Calculations on I substituting for Se (site 1 of 2) in TiPt2S2Se4 (space group P-3m1) (1 in 16) with r2SCAN+SOC (remark: doubtful: it includes the strain energy of another functional's geometry) yield a substitution energy of 0.88 eV.
Calculations on a neutral Hf vacancy (V_Hf) in monoclinic Y₂HfZrN₄ (space group P2/m) (64-atom cell) with DFT (r2SCAN) yield a mean outward shift of the defect site's first shell of neighbours of 0.158 Å and a largest shift of a host atom of 0.167 Å.